Calculated properties

| crystal | space group | system | theory | remark | result |
|---|---|---|---|---|---|
| Si monovacancy on the Lu termination of CrB-type LuSi(010) | - | unreconstructed surface, lowest-energy termination | DFT-r2SCAN | not checked against measurements; uses lower magnetic states in which it wasn't relaxed; this ideal face wouldn't be stable in equilibrium | ν0 across [001] from the Vineyard formula 38 THz; size of the imaginary frequency along the reaction coordinate at the transition state, jump across [001] 2.8 THz |
| V_Rh on the Rh/Si-terminated (101) surface of MnP-type RhSi | - | lowest-energy surface reconstruction found within the (1×1) cell | DFT-r2SCAN | not checked against measurements; a lower path may exist | harmonic TST attempt frequency for the [010] hop 66 THz; imaginary frequency of the transition state for diffusion along [010] (absolute value) 3.1 THz |
| Ti(ads) on the FeB-type TiSi(010) surface (Si/Ti termination) | - | bulk-terminated surface | DFT-r2SCAN | not checked against measurements; its lowest form is Ti on Si's site plus Si adatom; may not be converged with the cell's size; uses lower magnetic states in which it wasn't relaxed; this ideal face wouldn't be stable in equilibrium | harmonic TST attempt frequency for the [001] hop 76 THz; imaginary frequency of the transition state for diffusion along [001] (absolute value) 2.2 THz |
| Al adatom on Al/Cu-terminated D513 Cu2Al3(10-10) | - | unreconstructed surface, lowest-energy termination | DFT-r2SCAN | not checked against measurements; this ideal face wouldn't be stable in equilibrium | ν0 across [010] from the Vineyard formula 4.8 THz; size of the imaginary frequency along the reaction coordinate at the transition state, jump across [010] 2.3 THz |
| Zr(ads) on the CrB-type ZrSi(111) surface (Si/Zr termination) | - | unreconstructed surface, lowest-energy termination | DFT-r2SCAN | not checked against measurements; uses lower magnetic states in which it wasn't relaxed; the path runs obliquely to this direction | harmonic TST attempt frequency for the [1-10] hop 33 THz; imaginary frequency of the transition state for diffusion along [1-10] (absolute value) 1.8 THz |
| the Ti adatom on Si-terminated C49 TiSi2(010) | - | ideal cut, lowest-energy termination | DFT-r2SCAN | not checked against measurements; its lowest form is Si vacancy plus Ti on Si's site plus 2 × Si adatom; a lower path may exist; this ideal face wouldn't be stable in equilibrium | ν0 across [100] from the Vineyard formula 40 THz; size of the imaginary frequency along the reaction coordinate at the transition state, jump across [100] 2.1 THz |
| V_Si on the Si/Ta-terminated (110) surface of CuAl2-type Ta2Si | - | unreconstructed surface, lowest-energy termination | DFT-r2SCAN | not checked against measurements; its lowest form is Ta vacancy plus Ta on Si's site; this ideal face wouldn't be stable in equilibrium | harmonic TST attempt frequency for the [001] hop 11 THz; imaginary frequency of the transition state for diffusion along [001] (absolute value) 3.3 THz |
| Si adatom on the Pd-terminated Pd2Si(10-11) surface (Fe2P structure) | - | unreconstructed surface, lowest-energy termination | DFT-r2SCAN | not checked against measurements; the vibrations may not be converged with the k-points; the crystal distorts easily, so it may depend on the cell; may be far off, as the crystal is nearly unstable; the path runs obliquely to this direction | ν0 across [010] from the Vineyard formula 5.6 THz |
| the Al vacancy on Al-terminated D022 Al3Nb(110) | - | ideal cut, lowest-energy termination | DFT-r2SCAN | not checked against measurements | harmonic TST attempt frequency for the [-110] hop 7.5 THz; imaginary frequency of the transition state for diffusion along [-110] (absolute value) 3.9 THz |
| CaAl4 | I4/mmm, tetragonal | V_Al-V_Ca divacancy | DFT-r2SCAN | not checked against measurements; a lower path may exist; an unusually small prefactor, for which the harmonic approximation is untested | in-plane attempt frequency ν* (Vineyard), basal plane 0.055 THz |
| the Ir vacancy on Si-terminated MnP-type IrSi(011) | - | ideal cut, lowest-energy termination | DFT-r2SCAN | not checked against measurements; the perfect crystal would probably distort at 0 K; a lower path may exist; the crystal distorts easily, so it may depend on the cell | harmonic TST attempt frequency for the [100] hop 470 THz; imaginary frequency of the transition state for diffusion along [100] (absolute value) 1.3 THz |
| the Al vacancy on Al/Zr-terminated L12 Zr3Al(100) | - | top atoms shifted to the lowest form found in the cut's own cell | DFT-r2SCAN | not checked against measurements; uses lower magnetic states in which it wasn't relaxed | attempt frequency (Vineyard) 420 THz; magnitude of the imaginary frequency at the saddle point 1.5 THz |